Simulation summary

With r2SCAN meta-GGA, we obtain for a free-standing 1.9 nm thick (10-10) film of Al3Pt2 (space group P-3m1) (16-atomic-layer slab, Al termination on both surfaces, 300 K, current ∥ [1-210], atomic-sphere projection) a share of the ballistic conductance (layer 1 from the top, Al) of 1.8 %, a share of the ballistic conductance (layer 2 from the top, Al/Pt) of 7.1 %, a share of the ballistic conductance (layer 3 from the top, Al/Pt) of 8.0 %, a share of the ballistic conductance (layer 4 from the top, Al) of 1.0 %, a share of the ballistic conductance (layer 5 from the top, Al/Pt) of 10.2 % and a share of the ballistic conductance (layer 6 from the top, Al/Pt) of 10.7 %.

Calculations on the removal of one surface atom as NH3(g) on non-crystalline Si2N2O with surface densities of 1.7 NH2, 3.4 OH and 3.4 NH per nm², after adsorbing 0.8 HF per nm² (1.18 nm² surface cell) with RPBE//r2SCAN+rVV10 (remark: not checked against measurements; a rebuilt layer, which a real surface needn't reach; an upper bound; one patch of a glass that a learned potential made; the starting surface has a lower form) yield a removal energy (at the easiest site found, with any ligands taken from the surface) of 3.83 eV.

With PBEsol ΔSCF on r2SCAN+rVV10 geometries, we obtain for a C atom (in C3H9NOZr; bonded to 3 H and N) of the adsorbed product of the step (O)2Zr(NEtMe)2* + H2O → (O)2Zr(NEtMe)(OH)* + HNEtMe (earlier: Zr(NEtMe)4 binds at O-H and loses NEtMe as HNEtMe, then the grafted group loses NEtMe as HNEtMe to another O-H) on hydroxylated monoclinic ZrO2 (-111) facet with 4.5 μ-OH groups per nm² (surface coverage 0.75 nm⁻²) (remark: its lab check passed, but had no case like this; the product may have lower forms) a core-level C 1s binding energy (from the vacuum level of the adsorbate-free surface, calibrated to one measured line) of 290.28 eV.

Calculations on a regular Si-Si bond with added Cl near the interface of SiO2 on Si(001) (model 3) (1.6 Å into the Si from interface 1) with HISS (remark: one site in one model; the passivant doesn't stay bonded at the defect; the defect moves or rebonds away from this site; its depth differs with its charge; not checked against measurements) yield a passivation reaction energy (negative if exothermic) exchanging atoms with Cl2 molecules (Fermi level at mid-gap of Si) of -0.28 eV and a passivation reaction energy (negative if exothermic) from HCl, releasing 1/2 H2 (Fermi level at mid-gap of Si) of 0.74 eV.

Calculations on substitutional oxygen on the nitrogen site next to substitutional zinc on the aluminum site in wurtzite AlN (space group P6_3mc) (charge +1, spin 1/2, about Cs symmetry, nucleus: Al with 4 N at 1.87 to 1.91 Å, 1.91 Å from the atom with the most spin) with DD-PBE0 on HSE06 geometries yield a quadrupole coupling eQVzz/h of ²⁷Al of 4.36 MHz and a net spin on the atom (in its Voronoi cell) of 0.001 electrons.

Calculations on silicon grain boundary diffusion in fcc iridium at the Σ9 (221)[1-10] symmetric tilt GB with r2SCAN meta-GGA (remark: this method missed its lab check) yield an energy of the substitutional Si above the most stable state of Si there of 0.17 eV, an energy of the pair of substitutional Si and a vacancy on Ir sites above the most stable state of Si there of 1.28 eV and an energy of the Si interstitial or interstitialcy above the most stable state of Si there of 0.00 eV.

With rev-vdW-DF2, we obtain for CH2C(OH)CHCO adsorbed on Rh(100) (remark: this method missed its lab check) an adsorption energy (negative if bound) of -3.48 eV and a formation energy (against CH4(g), H2O(g) and H2(g)) of 3.54 eV.

With r2SCAN ΔSCF on r2SCAN+rVV10 geometries, we obtain for a surface Hf atom (bonded to 6 O, and to O of the adsorbate; 1.9 Å below the adsorbate-free surface's top heavy atom) beside intact adsorbed RuO4 on hydroxylated (-111) surface of monoclinic HfO2 (2.3 terminal OH/nm², 2.3 bridging OH/nm², 2.3 H2O/nm²) (surface coverage 0.76 nm⁻²) (remark: its lab check passed, but had no case like this; a bond of the surface opens; less sure for a transition metal in a compound) a core-level Hf 4f7/2 binding-energy shift (relative to the substrate's own line) of 0.09 eV, an initial-state part of the Hf 4f7/2 shift (relative to the substrate's own line) of 0.02 eV and a final-state (screening) part of the Hf 4f7/2 shift (relative to the substrate's own line) of 0.07 eV.